Formula & Space group & System & Theory & Remark & Result \\
\hline
monoclinic HfO$_{2}$ & - & substitutional Si impurity at the Hf site complexed with interstitial Cu ($\mathrm{Si_{Hf}}$–$\mathrm{Cu_{i}}$), charge -1, atom: Si with 3 O at 1.68 to 1.73 Å and 1 Cu at 2.16 Å, part of the defect & PBEsol ΔSCF on r2SCAN geometries & such values missed their lab check; the frozen core may make Si's shifts 10 to 20% too large & core-level Si 2p binding-energy shift (relative to Si on Hf's site at charge 0) -2.55 eV \\
amorphous Si3N4 with 4.3 F and 4.3 NH per nm² & - & C atom (in C2H3O2; bonded to 2 O and C) of reacted acetic acid (split into C2H3O2 (on Si) and H (on N)), coverage 0.86 per nm² & r2SCAN on r2SCAN+rVV10 geometries & one small patch, and a learned potential made the glass; the surface is metastable, as it has a lower form; other products may be lower; less sure, as electrons probably drifted into a level that the hole pulls down & Bader charge of C (with the core hole, counting its charge) 0.45 e; adsorbate's gain of Bader electrons with the core hole (which overstates the charge transfer) 0.24 \\
Me-amd adsorbed on Ru(10-15) precovered with 23.6 B per nm² & - & 1.69 nm² cell, Me-amd: N,N'-dimethylacetamidinate & optB88-vdW//rev-vdW-DF2 & the same calculation in rev-vdW-DF2 missed its lab check on clean surfaces; the search may have missed a lower arrangement of the layer; the clean surface's cell may differ in width & change in adsorption energy from the clean surface (positive if weaker) -0.79 eV \\
antimonselite (Sb$_{2}$Se$_{3}$) & - & substitutional Be impurity at the Sb site (BeSb), at the 4c position, 6 × Se at ⟨d⟩ = 2.95 Å, Δμ = 0 for every species exchanged, relative to its elemental phase & r2SCAN+rVV10 with HSE06 band edges & not checked against measurements & formation energy with Fermi level in mid gap -0.23 eV; most stable charge with Fermi level in mid gap -1 e \\
bare β-Ga2O3(010) & - & F atom (in F5W; bonded to W; F-W 1.86 Å) of reacted WF6 (split into F5W (on Ga and O) and F (on Ga)), coverage 0.73 per nm² & r2SCAN ΔSCF on r2SCAN+rVV10 geometries & not checked against measurements; the surface is metastable, as it has a lower form; other products may be lower & initial-state part of the F 1s shift (relative to F bonded to W in gaseous WF6) -1.36 eV \\
the reaction SiHCl3* → SiHCl2* + Cl* on Ni/Si-terminated NiSi(111) precovered with 0.6 iPr-dad per nm² & - & 1.54 nm² cell, iPr-dad: 1,4-diisopropyl-1,4-diazabutadiene & harmonic transition-state theory on optB88-vdW//rev-vdW-DF2 & the same calculation in rev-vdW-DF2 missed its lab check on clean surfaces' barriers; the path may rise further; any barrier to entering the layer is left out; only an estimate, as no saddle converged & log10 of the reaction probability per collision from the gas (300 °C, if the layer doesn't block it) -1.7 \\
zinc-blende GaP & - & substitutional Ru impurity at the Ga site (RuGa), charge -1, spin 1, about C3v symmetry, nucleus: Ga with 4 P at 2.37 to 2.38 Å, 3.84 Å from the atom with the most spin, mean of 3 alike & HSE06 hybrid DFT & the ground state is unsure; the isotropic part lacks core polarization & isotropic ⁶⁹Ga hyperfine coupling a 59.0 MHz; axial ⁶⁹Ga hyperfine coupling b (A∥ = a + 2b) 2.16 MHz \\
Mg 4-atom cluster on dimerized Si(100)-(2×1) carrying a single H on every dimer atom & - & putative global minimum, unreacted with the surface & rev-vdW-DF2 & the same calculation in r2SCAN+rVV10 missed its lab check; rests on an intact structure that is metastable against reacting with the surface & energy per atom relative to the bulk metal 0.97 eV; binding energy per atom against free atoms (positive if bound) 0.40 eV; energy to split into adsorbed clusters of 2 and 2 atoms 0.21 eV \\
amorphous indium gallium zinc oxide with an atomic ratio of In:Ga:Zn = 2:1:3 & - & Zn atom (bonded to 4 O; 3.28 Å from the defect) at an O vacancy holding one H (charge +1; as H on metal; the missing O was bonded to 3 In and 1 Zn; nearest metals In at 2.0 Å, Zn at 2.3 Å, In at 2.4 Å, In at 2.5 Å and Zn at 2.8 Å) & r2SCAN meta-GGA & such values missed their lab check; a learned potential made the glass; the sign means little, as η is near 1 & quadrupole coupling C_Q of ⁶⁷Zn 24.0 MHz; field-gradient asymmetry η 0.96 \\
the gas-phase ligand exchange WO2Cl2 + In(CH3)3 → WO2(CH3)Cl + In(CH3)2Cl & - & - & PBE0-D3(BJ)//ωB97X-D3(BJ) & not checked against measurements & reaction enthalpy at 298 K -45.7 kJ/mol \\
decomposition of chemisorbed or physisorbed AlH(CH$_{3}$)F to surface-bound AlH(CH$_{3}$) and F on Al/Ru-terminated RuAl(110) & - & - & rev-vdW-DF2 & this method puts whole depositions too far uphill & reaction energy (each species adsorbed separately) 0.50 eV \\
alpha-Al2O3 & R-3c & Ge on Al's site next to Si on Al's site, charge -2, C3 symmetry & PBEsol at r2SCAN's lattice & - & mean distance from Si to 3 O neighbours (for the defect's Si) 1.641 Å \\
otherwise H-terminated Si(110) & - & reaction CH3* + H* → CH4(g) (recombinative desorption) at two top atoms that face each other across a trough (Si-CH3 and Ge-H), in-plane supercell area of 1.25 nm² & HSE06-D3(BJ)//r2SCAN+rVV10 with a ωB97M-V cluster correction & r2SCAN+rVV10 missed its lab check on barriers & activation barrier (from the start of the path) 3.07 eV \\
low-density non-crystalline InGaZnO$_{4}$ (mass density 5.24 g/cm³) & - & metal atom (of those within 4 Å) whose 1s level changes most at an O vacancy (charge +2) & r2SCAN ΔSCF & not checked against measurements; a learned potential made the glass; some sites include a lasting rearrangement of the glass & scatter (1σ) of the core-level Ga 2p binding-energy shift (over 8 sites where that is Ga) 0.70 eV \\
(101)-oriented alpha-cristobalite SiO$_{2}$ with a silanol number of 4.9 OH/nm2 (all single silanols) & - & reaction O-ZrI3* + NH3 → O-ZrI2(NH2)* + HI (co-reactant's ligand exchange; following O-H* + ZrI4 → O-ZrI3* + HI; the grafted Zr is bonded to one O and one OH of the surface), in-plane supercell area of 1.63 nm² & r2SCAN+rVV10 & - & length of the new Zr-N bond in the product 2.05 Å; length of the new H-O bond in the product 0.98 Å \\
H-covered InN(000-1) & - & reaction InCH3(g) → InCH3* (adsorption of a growth species), H on three top atoms in four, 1.30 nm² cell & rev-vdW-DF2//r2SCAN+rVV10 & not checked against measurements & adsorption energy (negative if bound) -1.24 eV \\